tetragonal Rh₂RuTi₃ (P4/mmm, #123)
functional: HSE06 hybrid DFT
B0: 222 GPa

tetragonal Li₂KRbTe₂ (P4mm, #99)
functional: PET-OMat-S+D3(BJ) (machine-learned potential)
B0: 22 GPa

cubic CoFeNbSi (F-43m, #216)
functional: DFT (PBEsol)
B0: 242 GPa

hexagonal AuAgBa₂Sb₂ (P-6m2, #187)
functional: PET-OMat-S (machine-learned potential)
B0: 40 GPa

monoclinic GaLuSe₂ (Pm, #6)
functional: MACE-MPA-0 (machine-learned potential)
remark: doubtful
B0: 63 GPa

Ir2SbAsSe2 (P21)
functional: MACE-MPA-0 (machine-learned potential)
B0: 152 GPa

orthorhombic Ga₂La₂O₂Se₃S (Pmc2₁, #26)
functional: DFT (PBEsol)
B0: 76 GPa

orthorhombic Ga₂ZrHf (Amm2, #38)
functional: PET-OMAD-S (machine-learned potential)
B0: 114 GPa

LaZr3Al8 (P3m1)
functional: DFT (PBEsol)
B0: 100 GPa

tetragonal Cu₂CaSiO₄ (I-42m, #121)
functional: HSE06 hybrid DFT
remark: doubtful: it relaxed to a cell whose proportions differ from the given one's by over 8%
B0: 103 GPa

Ba2NiPt2 (P-3m1)
functional: HSE06 hybrid DFT
B0: 27 GPa

trigonal AlNb₂MoC₂ (P3m1, #156)
functional: PET-OMat-S (machine-learned potential)
B0: 195 GPa

NaCdAs (F-43m)
functional: PET-MAD-S 1.6 (machine-learned potential)
B0: 44 GPa

tetragonal CuCaPN (P4/nmm, #129)
functional: HSE06 hybrid DFT
B0: 105 GPa

rhombohedral Sn₇Si₃ (R3m, #160)
functional: PET-OMAD-S (machine-learned potential)
B0: 49 GPa

rhombohedral Cd₄HgSeTe₄ (R3m, #160)
functional: PET-OMAD-S+D3(BJ) (machine-learned potential)
B0: 47 GPa

TaTi5Rh2 (P-4m2)
functional: MACE-MPA-0 (machine-learned potential)
B0: 147 GPa

trigonal Ga₃As₂Sb (P3m1, #156)
functional: DFT (PBEsol)
B0: 61 GPa

rhombohedral ZnMg₂Ba (R3m, #160)
functional: DFT (PBEsol)
B0: 25 GPa

trigonal Sn₂Si₃C₄Ge (P3m1, #156)
functional: HSE06 hybrid DFT
B0: 143 GPa

CaLa2TiO6 (C2/m)
functional: MACE-MPA-0 (machine-learned potential)
B0: 130 GPa

tetragonal Li₂KRbSe₂ (P4mm, #99)
functional: PBEsol+D3(BJ)
B0: 29 GPa

trigonal SnNaAs (P3m1, #156)
functional: PET-MAD-S 1.6 (machine-learned potential)
B0: 33 GPa

cubic SnIrTa (F-43m, #216)
functional: DFT (PBEsol)
B0: 200 GPa